Simulation summary

Compound, Space group, Theory, Result, observed
rhombohedral KCu₄As₂, "R3̄m, no. 166", DFT-r2SCAN, crystal density 5.90 g cm⁻³; energy relative to the most stable decomposition products -22 meV atom⁻¹; cohesive energy 3.39 eV atom⁻¹; N(EF) 0.28 per eV per atom, -
cubic RbK₃Cl₄, "Im3̄m, no. 229", r²SCAN+rVV10, crystal density 2.65 g cm⁻³; energy relative to the most stable decomposition products 29 meV atom⁻¹; cohesive energy 3.36 eV atom⁻¹, "K0.75Rb0.25Cl (alloy, rock salt, Fm-3m): density 2.218 g/cm³ (300 K, X-ray density)"